At the GGA-PBEsol level, Sc-doped monoclinic HfO₂ (P21/c) with Sc on 12.5% of cation sites and charge-compensating vacancies on 3.12% of O sites (clamped to the polar phase's (001) plane at 0% biaxial strain, in its own lowest orientation, one quasi-random Hf28Sc4O62 cell) (remark: not checked against measurements) shows a mean static permittivity (at fixed strain) of 17.7, a static permittivity normal to the film (at fixed strain, with its long axis along the film's normal and its twofold axis in the film's plane) of 15.6, a mean optical permittivity of 4.89, a lowest principal static permittivity (at fixed strain) of 15.1, a middle principal static permittivity (at fixed strain) of 18.9 and a highest principal static permittivity (at fixed strain) of 19.0.
According to PBE0-D3(BJ)/SMD//B3LYP-D4, H₃PO₄-assisted hydrolysis of the Si–O bond in Si(OH)₃-OTi(OH)₃ (titanium silicate cluster model) in aqueous solution (3 further explicit waters, etchant at 1 mol/L, associative path) (remark: this method missed its lab check; the change with temperature is unreliable; the metal has fewer neighbors than in many solids, so may react far more easily than its film; the metal may hold too few waters; forms with a further bridge, which can be much lower, were left out) has a log10 of the Eyring rate per bond in s⁻¹ (80 °C, 1 mol/L of etchant) of -0.1 and a log10 of the Eyring rate per bond in s⁻¹ (160 °C, 1 mol/L of etchant) of 1.2.
According to PBEsol ΔSCF on r²SCAN+rVV10 geometries, an N atom (bonded to 2 C and Hf) of intact adsorbed Hf(NEtMe)4 on clean TiN(100) (coverage 0.56 per nm²) (remark: not checked against measurements; the hole is probably overscreened in this small cell; a charge-transfer final state, so the main line may lie higher) has a core-level N 1s binding-energy shift (relative to N bonded to 2 C and Hf in gaseous Hf(NEtMe)4, after adding the adsorbate-free surface's work function) of -1.30 eV.
According to r²SCAN on r²SCAN+rVV10 geometries, a Si atom (in SiH; bonded to H, and to 3 Pt of the surface) of reacted SiH2I2 (split into SiH (on Pt), H (on Pt) and 2 × I (on Pt)) on clean Pt(111) (coverage 0.94 per nm²) (remark: other products may be lower) has a Bader charge of Si (ground state) of 2.11 e, a Bader charge of Si (with the core hole, counting its charge) of 0.76 e and an adsorbate's gain of Bader electrons with the core hole (which overstates the charge transfer) of 2.03.
At the DD-r²SCAN level, Sr on La's site next to a vacancy of O in hexagonal La2O3 (P-3m1) (in its lowest form at each charge) (remark: not checked against measurements) shows a lowest principal value of the elastic dipole (positive if it expands the crystal) (charge -1, Fermi level at the valence band top) of 5.8 eV, a middle principal value of the elastic dipole (positive if it expands the crystal) (charge -1, Fermi level at the valence band top) of 8.4 eV and a highest principal value of the elastic dipole (positive if it expands the crystal) (charge -1, Fermi level at the valence band top) of 9.1 eV.
At the DD-PBE0 on HSE06 geometries level, Al on Si's site next to Be on Si's site in 4H-SiC (P63mc) (4H polytype, charge 0, spin 1/2, on the hexagonal site of Si and the quasi-cubic site of Si, about Cs symmetry, nucleus: Be with 2 C at 1.74 to 1.80 Å, part of the defect, 2.08 Å from the atom with the most spin) (remark: the ground state is unsure; may be spin-contaminated) shows an isotropic ⁹Be hyperfine coupling a of 6.15 MHz, an axial ⁹Be hyperfine coupling b (A∥ = a + 2b) of 1.36 MHz, a quadrupole coupling eQVzz/h of ⁹Be of -1.49 MHz and a net spin on the atom (in its Voronoi cell) of 0.083 electrons.
According to RPBE//r²SCAN+rVV10, the reaction O-SiI3* + NH3 → O-SiI2(NH2)* + HI (co-reactant's ligand exchange; following O-H* + SiI4 → O-SiI3* + HI; the grafted Si is bonded to one O of the surface) on OH-terminated α-cristobalite SiO₂(101) with 4.9 OH nm⁻² as single silanols (1.63 nm² cell) (remark: not checked against measurements) has an adsorption energy before reaction (negative if bound) of -0.18 eV, a reaction energy (from the separated reactants to the separated products) of -0.03 eV, a reaction energy (from the separated reactants to the separated products, at the best site found) of -0.10 eV, a reaction energy (from the separated reactants to the adsorbed products, before desorption) of 0.00 eV and a desorption energy of the gaseous product of -0.03 eV.
At the r²SCAN level, a vacant Sb site complexed with a vacant Ga site in GaSb (gallium antimonide) (charge 0, atom: Ga with 3 Sb at 2.60 to 2.62 Å, 3.2 Å from the defect) shows a Bader charge of Ga (ground state) of 0.31 e.
At the BEEF-vdW on rescaled rev-vdW-DF2 geometries level, subsurface O interstitial at the Sc-terminated ScSi(010) surface (axes c < a < b, the most weakly bound atom of an adsorbed layer of 5.2 O atoms/nm² (3 per cell), with the others left on the surface, most stable site 2.15 to 4.3 Å deep) (remark: the same calculation in rev-vdW-DF2 missed its lab check on pure metals; metastable, as a structure with a displaced host atom lies lower) shows an energy relative to O on the surface of 0.61 eV.
At the rev-vdW-DF2//r²SCAN+rVV10 level, the etch step *RuF3 + *F → RuF4(g) (the Ru is an adatom, and takes F from the terrace) on F-covered RuAl(110) (4.0 F/nm² on the terrace) (1.00 nm² cell) (remark: not checked against measurements; its electronic state is in doubt; r2SCAN+rVV10's magnetism here may be an artefact; the open-shell product is less sure) shows a reaction energy (to the separated products) of 5.66 eV and a desorption energy of the gaseous product of 4.61 eV.
At the r²SCAN ΔSCF level, a vacant Y site complexed with Al incorporated on the Y sublattice in cubic yttrium oxide (Ia3̄) (charge -3, on the Y site with 6 O at 2.28 Å and the Y site with 6 O at 2.25 to 2.33 Å, atom: O with 1 Al at 1.77 Å and 2 Y at 2.18 to 2.37 Å, 1.8 Å from the defect) (remark: such values missed their lab check) shows a core-level O 1s binding-energy shift (relative to the perfect crystal) of -0.93 eV, an initial-state part of the O 1s shift (relative to the perfect crystal) of -1.21 eV and a final-state (screening) part of the O 1s shift (relative to the perfect crystal) of 0.28 eV.
At the ωB97M-V//ωB97X-D3(BJ) level, the gas-phase dissociation MgH(NEt2)⁺ → MgH + NEt2⁺ (rearranged) (remark: not checked against measurements) shows a dissociation energy at 0 K of 1.08 eV.
According to HISS, Ir incorporated on the Zr sublattice in monoclinic zirconia (net spin 3 μB at charge +2 and 2 μB at charge +1) (remark: the spin is unsure; such values missed their lab check) has a relaxation energy (charge +2, from the geometry of charge +1) of 0.89 eV, a Huang Rhys factor (charge +2, from the geometry of charge +1) of 17, an effective phonon energy (charge +2, along the +2/+1 configuration coordinate) of 45 meV, a relaxation energy (charge +1, from the geometry of charge +2) of 0.96 eV, a Huang Rhys factor (charge +1, from the geometry of charge +2) of 19 and an effective phonon energy (charge +1, along the +2/+1 configuration coordinate) of 43 meV.
According to harmonic transition-state theory on rev-vdW-DF2, the dissociation step *RhCl(PF₃) → *RhCl + *PF₃ on the (100) facet of Rh (remark: this method missed its lab check on barriers; an earlier saddle may be higher) has a log10 of the forward rate constant in s⁻¹ (200 °C) of 11.2, a log10 of the forward rate constant in s⁻¹ (300 °C) of 11.4, a log10 of the forward rate constant in s⁻¹ (400 °C) of 11.5 and a log10 of the backward rate constant in s⁻¹ (300 °C, per site at unit coverages) of 10.1.
According to r²SCAN with a full core hole, an O atom (neighbours Ga at 1.88 Å (which has 4 O), Ga at 1.91 Å (5 O), In at 2.16 Å (5 O)) in amorphous InGaO_x (In/Ga = 1/1) (defect-free, quenched sample 5, 1 eV broadening, energy scale calibrated to ZnO's measured peak) (remark: such values missed their lab check; a learned potential made the glass) has an onset of the O K-edge absorption (where the cross-section reaches 0.25 Mb) of 532.37 eV, a centroid of the O K-edge absorption (over 528 to 548 eV) of 538.62 eV, a peak energy of the O K-edge absorption (1st of 3 peaks) of 534.2 eV, a peak energy of the O K-edge absorption (2nd of 3 peaks) of 538.1 eV and a peak energy of the O K-edge absorption (3rd of 3 peaks) of 541.3 eV.
According to LAK on r²SCAN geometries, a Ga atom (bonded to 4 O; to 5 O without the defect; 3.99 Å from the defect) at an O vacancy (charge +2; the missing O was bonded to 2 Ga and 1 Zn; nearest metals Ga at 1.6 Å, Ga at 2.4 Å, Zn at 2.8 Å, Ga at 3.4 Å and Ga at 3.6 Å) in amorphous GaZnO_x (Ga/Zn = 5/1) (remark: such values missed their lab check; a learned potential made the glass) has a quadrupole coupling C_Q of ⁷¹Ga of 32.0 MHz.